formula	symmetry	system	functional	result
MgCd2Zn3S6	P3m1	P3m1 order with 21% unlike pairs	HSE06	mass density 3.979 g/cm³; average distance from each atom to its closest neighbor 2.402 Å; lattice parameter along the a axis 3.961 Å; unit-cell edge length c 39.16 Å
Ag8Ga	I4/mmm	on the lattice of Ag8Pb	PBEsol	isotropic shear modulus μ (Hill approximation) 20.80 GPa; VRH Young's modulus 57.13 GPa; stiffness matrix element C11 111.8 GPa; stiffness matrix element C12 47.46 GPa; stiffness matrix element C13 66.25 GPa; stiffness matrix element C33 94.29 GPa